Simulation summary

Compound, System, Theory, Remark, Result
aqueous-phase hydrolysis of the Si-O linkage by water in the Si(OH)2F-OSi(OH)3 cluster representing SiO2, "neat H₂O, associative path, 2 added explicit H₂O", r2SCAN-D4/SMD//B3LYP-D4, "this method missed its lab check; in ωB97M-V/SMD it lies below a neighboring minimum, so is no barrier from that side", "TS2 free energy referenced to the free reactants (H-transfer step, T = 25 °C) 37.5 kJ mol⁻¹; ΔG‡ for H transfer via TS3 measured from the separated reactants at 25 °C 42.5 kJ mol⁻¹"
a Ga vacancy near the interface of Al2O3 on As-terminated In0.5Ga0.5As(001), "2.4 Å into the In0.5Ga0.5As from interface 1, the upper As-terminated (001) face of In0.5Ga0.5As against Al2O3, at a site bonded to 4 As", HISS, one site in one model; one charge is only metastable; includes a wider rearrangement of the stack; the carrier is trapped on other atoms nearby; not converged with the cell's size; the same calculation in HSE06 missed its lab check, "ε(-1/-2) − E_VBM, In0.5Ga0.5As 1.11 eV"